At the DFT-PBEsol level, the neutral H_i defect in VTiCN (R3m, No. 160) (28 atoms per supercell, pure elements as reference) shows a defect formation energy of 1.50 eV.

According to SevenNet-l3i5 (machine-learned potential), a neutral S vacancy in a sheet of VS2 (36-atom cell, V-rich) has a defect formation energy of -0.31 eV.

According to DFT-PBEsol, the neutral Fe_Cu defect (next to 2 Co, 6 Cu and 4 Fe) in Fe2Co3Cu3 (P4mm, No. 99) (32 atoms per supercell, pure elements as reference) has a defect formation energy of -0.10 eV.

According to PBE+D3(BJ), the neutral Vac_S defect (site 5 of 5) in ordered SnS1.25Se0.75 (Pm, No. 6) (24 atoms per supercell, pure elements as reference) has a defect formation energy of 1.71 eV.

At the DFT-PBE level, the neutral Vac_Zn defect in ZnCr2O4 (zinc chromite) (I4_1/amd, No. 141) (28 atoms per supercell, pure elements as reference) shows a defect formation energy of 2.63 eV.

According to MACE-MPA-0+D3(BJ) (machine-learned potential), the neutral Vac_S defect in ordered In0.5Ga0.5S0.5Se0.5 (R3m, No. 160) (28 atoms per supercell, pure elements as reference) has a defect formation energy of 3.00 eV.

According to DFT-PBEsol, the neutral Vac_Mg defect in MgGeN2 (magnesium germanium nitride) (P3m1, No. 156) (36 atoms per supercell, pure elements as reference) has a defect formation energy of 6.23 eV.

According to DFT-PBEsol, the neutral Vac_Ge defect (next to 3 Ge and 1 Si) in Ge5Si (Cm, No. 8) (30-site supercell, μ_Si at the Si-rich limit) has a defect formation energy of 2.72 eV.